Gd-substituted GaN in the layered hexagonal phase, kept flat, with Gd at 16.7% cation-site occupancy, lattice-matched in plane to wurtzite (0001), biaxially strained by +1%, one SQS supercell (Ga40Gd8N48) by DFT-PBEsol (remark: not checked against measurements) → energy referenced to the wurtzite film 390.7 meV per formula unit
hydrogen-covered GaN(0001), reaction GeH4(g) + H* → GeH3* + H2(g) (exchange with a surface group; the molecule's H atom bonds to the surface group's H atom, and the rest of the molecule stays on the surface) at a surface Ga atom, three-quarters of the surface atoms H-terminated, A = 1.05 nm² per cell by r2SCAN+rVV10 → zero-point energy correction to the activation energy from the adsorbed state -0.05 eV, ZPE(TS) − ZPE(separated reactants) -0.02 eV, ZPE(adsorbed state before reaction) − ZPE(separated reactants) 0.03 eV, ZPE correction to the reaction energy, separated reactants → separated products -0.10 eV
Laves phase CsBi2, r2SCAN-relaxed structure by PBEsol + Boltzmann transport with a constant mean free path (remark: the same calculation in r2SCAN missed its lab check; without dispersion, so weakly bound layers or chains may lie too far apart) → 295 K Hall concentration (unsigned, from the mean Hall coefficient) 14.1 ×10²² cm⁻³, μ_Hall/ℓ (T = 295 K, MFP ℓ in nm) 0.280 cm2/V·s
amorphous In-Ga-Zn-O (In:Ga:Zn = 3:1:1), O atom (bonded to 2 In and 1 Ga; 3.62 Å from the defect) at interstitial H (charge -1; as a hydroxyl; nearest metals Zn at 2.3 Å, Zn at 2.4 Å, Ga at 2.5 Å, Ga at 2.6 Å and In at 2.6 Å) by LAK on r2SCAN geometries (remark: such values missed their lab check; a learned potential made the glass; it may ionize in a larger cell; metals trap two of the electrons, and in HSE06 such forms are almost never as stable as charge +1) → nuclear quadrupole coupling constant C_Q of ¹⁷O 3.73 MHz
clean MgO(100), surface Mg atom (bonded to 5 O, and to Cl of the adsorbate; 0.1 Å above the adsorbate-free surface's top heavy atom) beside intact adsorbed MoO2Cl2, at a coverage of 0.71/nm² by HSE06 ΔSCF on r2SCAN+rVV10 geometries (remark: its lab check passed, but had no case like this; a bond of the surface opens) → Mg 2p3/2 relative binding energy (substrate line set to zero) 0.74 eV
Ru(0001) with a terrace F coverage of 1.0 nm⁻², etch step *RuO + *F → RuOF(g) (the Ru is an adatom, and takes F from the terrace), A = 1.01 nm² per surface cell by rev-vdW-DF2//r2SCAN+rVV10 (remark: not checked against measurements; a structure isn't fully relaxed; its electronic state is in doubt; the open-shell product is less sure) → E_des of the gaseous product 4.99 eV, ΔE_des of the volatile product from its most stable adsorbed configuration located 5.22 eV
AlN(10-10) with 1 ML NH2 atop surface Al and 1 ML H atop surface N (one per site), band of the scissor of NH2 bonded to Al (one mode per cell) at the reacting site after the step N-H* + SiMe3(NMe2) → N-SiMe3* + HNMe2, A_cell = 0.9 nm² by rev-vdW-DF2 (remark: the product may have lower forms) → harmonic normal-mode frequency 1533 cm-1
an adlayer of CO on Rh(211), 1.07 nm² cell by optB88-vdW//rev-vdW-DF2 → E_ads per adsorbate at 14.1 nm⁻² (average, negative = bound) -1.57 eV, E_ads per adsorbate at 15.0 nm⁻² (average, negative = bound) -1.45 eV